Computed values

formula  symmetry  case  lab value  method  remark  result
RbGeBrI2  Cm  -  -  PBEsol  -  hole mass (harmonic mean over directions) 0.123 m_e
SnZnTe2  R-3m  at 3 GPa  -  PBEsol  -  density of states within about 0.2 eV of the Fermi level 0.323 states/eV per atom; mean Fermi velocity 8.634 10⁵ m/s
WMo  Imma  +2.4% [010] uniaxial strain  -  LDA  -  density of states within about 0.2 eV of the Fermi level 0.548 states/eV per atom
PbSe  Cmcm  -  PbSe (Fm-3m): formation enthalpy -102.9 kJ/mol (298 K)  PET-OMat-S (machine-learned potential)  doubtful: it includes the strain energy of another functional's geometry  energy of formation -0.52 eV/atom